{"formula": "orthorhombic Ba2SiO4(100) surface", "sg": "No. 62", "case": "Ba termination above 3 O, Si and BaO", "xc": "r2SCAN meta-GGA", "filled surface states above valence top [eV]": 0.68, "empty surface states below conduction bottom [eV]": 1.24, "tensile surface stress averaged over directions [N/m]": 0.4}
{"formula": "Na2TiCl4(011) surface", "sg": "No. 55", "case": "NaCl termination above Cl", "xc": "r2SCAN+U", "filled surface states above valence top [eV]": 0.32, "empty surface states below conduction bottom [eV]": 0.16, "tensile surface stress averaged over directions [N/m]": -0.1}
{"formula": "LaAlH6(11-20) surface", "sg": "No. 166", "case": "2 H termination above LaAlH2", "xc": "r2SCAN meta-GGA", "filled surface states above valence top [eV]": 0.29, "tensile surface stress averaged over directions [N/m]": 0.5}
{"formula": "SnVO4(010) surface", "sg": "No. 65", "case": "O termination above SnVO2", "xc": "r2SCAN+U", "filled surface states above valence top [eV]": 0.36, "empty surface states below conduction bottom [eV]": 0.14, "tensile surface stress averaged over directions [N/m]": 0.9}
{"formula": "NiVO3", "sg": "P-1", "case": "(010) surface, ending in O over Ni", "xc": "r2SCAN+U", "filled surface states above valence top [eV]": 0.11, "tensile surface stress averaged over directions [N/m]": -0.5}
{"formula": "Ca2PO3N(100) surface", "sg": "No. 62", "case": "CaN termination above half a plane of O, P and Ca", "xc": "r2SCAN meta-GGA", "filled surface states above valence top [eV]": 0.74, "empty surface states below conduction bottom [eV]": 1.01, "tensile surface stress averaged over directions [N/m]": 1.2}
{"formula": "BaSi2O4(OH)2·2H2O(100) surface", "sg": "No. 14", "case": "H termination above half a plane of O2H2 and OH", "xc": "r2SCAN meta-GGA", "filled surface states above valence top [eV]": 0.18, "empty surface states below conduction bottom [eV]": 0.14, "tensile surface stress averaged over directions [N/m]": 0.4}
{"formula": "Cs2TeO4", "sg": "Pnma", "case": "(010) surface, ending in O over Cs2TeO2", "xc": "r2SCAN meta-GGA", "filled surface states above valence top [eV]": 0.34, "tensile surface stress averaged over directions [N/m]": 0.0}
{"formula": "SrRh2O4", "sg": "Pmmn", "case": "(001) surface, ending in half a plane of O over half a plane of Rh, Sr, half a plane of O and 4 O", "xc": "r2SCAN meta-GGA", "filled surface states above valence top [eV]": 0.83, "empty surface states below conduction bottom [eV]": 0.76, "tensile surface stress averaged over directions [N/m]": 1.2}
{"formula": "CuMg2V2O8(001) surface", "sg": "No. 14", "case": "O (out of VO) termination above O, V (out of VO) and Mg", "xc": "r2SCAN meta-GGA", "filled surface states above valence top [eV]": 0.34, "empty surface states below conduction bottom [eV]": 0.24, "tensile surface stress averaged over directions [N/m]": -0.1}
{"formula": "GeB3(110) surface", "sg": "No. 74", "case": "B termination above 2 B", "xc": "r2SCAN meta-GGA", "filled surface states above valence top [eV]": 0.46, "empty surface states below conduction bottom [eV]": 0.41, "tensile surface stress averaged over directions [N/m]": -1.2}
{"formula": "Rb2C6O4Br2·2H2O(101) surface", "sg": "No. 14", "case": "Br termination above half a plane of H and O", "xc": "r2SCAN+rVV10", "filled surface states above valence top [eV]": 0.25, "tensile surface stress averaged over directions [N/m]": 0.1}